DFT results

Crystal; Space group; Case; Functional; Result
GeTeTh; I4/mmm; (001) surface; r2SCAN; surface energy 0.25 J/m²
Ba2VN3; Cmce; start: r²SCAN; GW (G0W0@r2SCAN); calculated band gap 2.58 eV